Computed values

Compound & Space group & Case & Functional & Remark & Result \\
\hline
the aqueous cleavage of the Si-O bond of Si(OH)3-OHf(OH)3 (a cluster model of a silicate of Hf) by HF2⁻ & - & 3 further explicit waters, etchant at 1 mol/L, associative path & ωB97M-V/SMD//B3LYP-D4 & this method missed its lab check; includes the metal's uptake of water; the metal may hold too few waters; forms with a further bridge, which can be much lower, were left out & relative Gibbs energy of the pre-reactive complex (25 °C, separated reactants as zero) -55.1 kJ mol⁻¹; free energy of TS1 (Si–F formation with H transfer) relative to the isolated reactants at 25 °C -3.7 kJ mol⁻¹; Gibbs free energy of the intermediate (adduct) relative to the separated reactants at 25 °C -37.3 kJ mol⁻¹; ΔG of TS2 vs. separated reactants (Si–O cleavage, 25 °C) -30.2 kJ mol⁻¹; ΔG of the product complex vs. separated reactants (25 °C) -71.7 kJ mol⁻¹ \\
a-SiO2 (4.1 OH/nm²) & - & band of the C-H stretch of CH2 bonded to C and N (the higher in wavenumber of 2 such; one mode per cell) at the reacting site after the step O-H* + Hf(NEtMe)4 → O-Hf(NEtMe)3* + HNEtMe, slab model with a cell area of 1.5 nm² & rev-vdW-DF2 & one small patch, and a learned potential made the glass; the product may have lower forms & avg. bond length (stretching bonds) 1.109 angstrom \\
monoclinic ZnGaInO4 & P2/m, No. 10 & Sb on the Ga site, Ga and Zn ordered in rows, charge +1, spin 1/2, about Cs symmetry, nucleus: Zn with 4 O at 1.95 to 2.03 Å, 3.25 Å from the atom with the most spin, mean of 2 alike & PBEsol on HSE06 geometries & this charge is never the stable one; the isotropic part lacks core polarization & ⁶⁷Zn isotropic hyperfine interaction A_iso 8.52 MHz; b(⁶⁷Zn) (hyperfine convention A∥ = a + 2b) 0.16 MHz \\
diamond cubic Si & Fd-3m & Re on Si's site, charge 0, spin 1/2, about D2d symmetry, nucleus: Si with 4 Si at 2.35 to 2.37 Å, 3.86 Å from the atom with the most spin, mean of 4 alike & PBEsol on HSE06 geometries & another electronic state than HSE06's; not a gapped ground state in this method; the isotropic part lacks core polarization & ²⁹Si a_iso -0.46 MHz; axial spin-dipolar term b of the ²⁹Si A-tensor (A∥ = a_iso + 2b) 0.17 MHz \\